DFT results

ordered W₀.₅Mo₀.₅Te₂ (space group P-6m2, no. 187) by PW91 -> mean electron mass 0.47 m_e
WMo3O12 (space group Pm), +1% biaxial strain in the (001) plane by r2SCAN+rVV10 -> mean electron mass 1.09 m_e
K2AgVS4 (space group Fddd) by DFT-PBE -> mean electron mass 3.73 m_e
Cu1 Ga1 I4 (space group I-4, no. 82) by GLLB-SC -> mean electron mass 0.76 m_e
W3MoS2Se6 (space group Pm), +4.5% uniaxial strain along [010], other dimensions held by PBE+D3(BJ) -> mean electron mass 0.55 m_e
Al1 Ga2 N3 (space group Cmc2₁, no. 36), (001) biaxial strain, ε∥ = -2.4%, ε⊥ = 0 by GLLB-SC -> mean electron mass 0.26 m_e
strontium orthovanadate (space group R-3m, no. 166), +2.4% [0001] uniaxial strain by DFT-r2SCAN -> mean electron mass 2.21 m_e
cubic barium titanate, (001) biaxial strain, ε∥ = +2.4%, ε⊥ = 0 by DFT-PBE -> mean electron mass 0.63 m_e; vs experimental value: BaTiO3 (P4mm): electron mass = 6.5 m_e (n-type)